crystal & space group & functional & result \\
\hline
Mg2SeTe & P4/mmm & MACE-MPA-0 (machine-learned potential) & elastic constant C$_{44}$ 32.41 GPa; ν (Hill average) 0.248; longitudinal wave velocity of the polycrystalline aggregate 4.539 km/s; polycrystalline shear wave velocity 2.628 km/s; Debye temperature Θ$_{D}$ from the average sound velocity 301.9 K \\
Ir2Pt & I4/mmm & r2SCAN & intrinsic resistivity at 300 K 8.5 μΩ cm \\